Compound	Symmetry	Case	Theory	Remark	Result
heavily molybdenum-doped ZnO (P63mc, 6.25% of the zinc replaced, 2.6×10²¹ dopant atoms/cm³)	-	periodic dopants in charge state q = 0, undoped lattice parameters from r2SCAN, w/o SOC	TASK on r²SCAN geometries	not checked against measurements; dopant states pin the Fermi level, so the carrier count is an estimate	dopant scattering potential for electrons (rms matrix element times cell volume, between states 0.60 Å⁻¹ apart and 1.05 eV from the band edge) 41 eV Å³
silicon (Si)	-	tin–vacancy pair (Sn$_{\mathrm{Si}}$–V$_{\mathrm{Si}}$), charge +1, spin 1/2, about C2h symmetry, nucleus: Si with 3 Si at 2.35 to 2.39 Å and 1 Sn at 2.87 Å, with the most spin, mean of 2 alike	DD-PBE0 on HSE06 geometries	sensitive to the k-mesh; the isotropic part lacks core polarization	isotropic ²⁹Si hyperfine coupling a -128 MHz; axial ²⁹Si hyperfine coupling b (A∥ = a + 2b) -20.2 MHz
4H-silicon carbide	P6$_{3}$mc	silicon antisite on the carbon site adjacent to a vacancy on the carbon sublattice (Si$_{\mathrm{C}}$–V$_{\mathrm{C}}$), 4H polytype, charge -1, spin 1/2, on the quasi-cubic site of C and the quasi-cubic site of C, about C1 symmetry, nucleus: Si with 3 C at 1.90 to 1.96 Å, 2.89 Å from the atom with the most spin	HSE06	the isotropic part lacks core polarization	isotropic ²⁹Si hyperfine coupling a -302 MHz; axial ²⁹Si hyperfine coupling b (A∥ = a + 2b) -22.0 MHz
subsurface interstitial F under the Si-terminated tetragonal WSi2(112) surface	-	1.2 F atoms/nm², most stable site up to 2.15 Å deep	BEEF-vdW on rescaled rev-vdW-DF2 geometries	the same calculation in rev-vdW-DF2 missed its lab check on pure metals	absorption energy (F taken from gaseous HF minus ½ H2, negative if exothermic) 2.53 eV; energy relative to F on the surface 4.36 eV